Simulation summary

With revPBE0, we obtain for ordered Ge₀.₂₅Si₀.₇₅ in I4̄2d a calculated band gap of 1.80 eV.
With LDA, we obtain for ordered Ti₀.₅Zr₀.₅S₀.₅Se₁.₅ in Pm a calculated band gap of 0.00 eV.